{"compound": "monoclinic Mg2TaN3", "space_group": "C2/m, No. 12", "method": "optPBE-vdW", "ΔH_f [eV/atom]": -1.28}